Simulation summary

| Formula | System | Method | Remark | Bader atomic charge q(Ga) in the electronic ground state [e] | net Bader charge of the core-ionized gallium atom, core-hole charge included [e] |
|---|---|---|---|---|---|
| adsorbate-free β-Ga2O3(010) | surface Ga atom (bonded to 4 O; 1.8 Å below the adsorbate-free surface's top heavy atom) beside reacted Si2Cl6 (split into Cl4Si2 (on O) and 2 × Cl (on Ga)), 0.73 nm⁻² coverage | r²SCAN on r²SCAN+rVV10 geometries | the surface is metastable, as it has a lower form; other products may be lower | 1.92 | 2.26 |